First-principles data

- amorphous SiOCN with 11 at.% H (Si40O40N18C10H14 model), reaction Si-N + HBr → Si-Br + H-N of one molecule with one Si-N bond, attack on Si bonded to 3 O and 1 N at one representative 1.74 Å bond, leaving N bonded to 1 H and 2 Si, its other bonds at 107° and 139° to the attacked one: transition-state theory on r2SCAN+rVV10 (remark: not checked against measurements; the glass is a bond-switching model; the attacked bond doesn't fully break; no tunnelling or back reaction) log10 prefactor (s⁻¹, incl. ZPE term, 900 °C) 12.1
- BPSG (Si28B6P4O75 model, Si:B:P = 14:3:2), reaction P-O + CH3OH → P-OCH3 + H-O of one molecule with one P-O bond, attack on P in one PO4 unit, breaking a representative 1.59 Å bond to the O that bridges 1 P and 1 Si at 129°: transition-state theory on r2SCAN+rVV10 (remark: not checked against measurements; the glass is a bond-switching model; other bonds change too; the highest of 3 saddles; the H passes by way of another atom; a higher saddle may lie on the way; no tunnelling or back reaction) log10 prefactor (s⁻¹, incl. ZPE term, 25 °C) 12.9, log10 prefactor (s⁻¹, incl. ZPE term, 400 °C) 12.3, log10 prefactor (s⁻¹, incl. ZPE term, 900 °C) 12.1
- amorphous As2Se3, reaction Se-Se + H2O → Se-OH + H-Se of one molecule with one Se-Se bond, at one 2.36 Å bond picked as typical, with the attacked Se bonded to 1 Se and 1 As, and the leaving Se to 1 Se and 1 As at an angle of 108° to the bond: transition-state theory on r2SCAN+rVV10 (remark: not checked against measurements; a learned potential made the glass; the highest of 2 saddles; no tunnelling or back reaction) log10 prefactor (s⁻¹, incl. ZPE term, 25 °C) 14.0, intrinsic rate constant at 400 °C with the molecule in place at the bond (log10 of the value in s⁻¹) -6.6, lg r at 400 °C (reaction frequency r per bond in s⁻¹, gas uptake equilibrated at 1 bar) -10.1, log10 prefactor (s⁻¹, incl. ZPE term, 400 °C) 12.7, intrinsic rate constant at 900 °C with the molecule in place at the bond (log10 of the value in s⁻¹) 1.2, lg r at 900 °C (reaction frequency r per bond in s⁻¹, gas uptake equilibrated at 1 bar) -3.1